C40 chromium disilicide in #180, (0001) face, CrSi2 termination above CrSi2
functional: r2SCAN meta-GGA
average surface stress (fxx + fyy)/2 (positive in tension): 2.5 N/m

Al8SbAs7 in F-43m, Cr on Al's site, site 16e at 0.13 0.13 0.13
functional: r2SCAN with HSE06 band edges
number of unpaired electrons (q = +1): 2
number of unpaired electrons (q = 0): 3
number of unpaired electrons (q = -1): 4

Cu2O in Pn-3m, Mn on Cu's site
functional: r2SCAN with HSE06 band edges
remark: further charges may be stable
number of unpaired electrons (q = +1): 5
number of unpaired electrons (q = 0): 4

Sc2TeSe2 in #71, (010) face, Sc2TeSe2 termination above Sc2TeSe2, from the bulk band edges
functional: HSE06 hybrid DFT
ionisation energy: 5.55 eV

InNbO4 in P2/c, W on Nb's site
functional: DD-RSH-CAM
(1+/0) thermodynamic transition level above the valence band edge: 4.37 eV
(1+/0) thermodynamic transition level below the conduction band edge: 1.58 eV
(0/1-) thermodynamic transition level above the valence band edge: 4.94 eV
(0/1-) thermodynamic transition level below the conduction band edge: 1.01 eV
(1-/2-) thermodynamic transition level above the valence band edge: 5.64 eV
(1-/2-) thermodynamic transition level below the conduction band edge: 0.31 eV

Cs2I4O11 in #14, H interstitial (H_i)
functional: HSE06 hybrid DFT
(1+/1-) thermodynamic transition level above the valence band edge: 2.69 eV
(1+/1-) thermodynamic transition level below the conduction band edge: 1.64 eV

RbNaS in P4/nmm, Rb on Na's site, in the growth that favours it most
functional: r2SCAN+rVV10 with HSE06 band edges
E_form (EF at midgap): 0.84 eV

La2ZnPdO6 in P21/c, V on Zn's site
functional: r2SCAN with HSE06 band edges
remark: further charges may be stable
number of unpaired electrons (q = +3): 0.00
number of unpaired electrons (q = +2): 1
number of unpaired electrons (q = +1): 2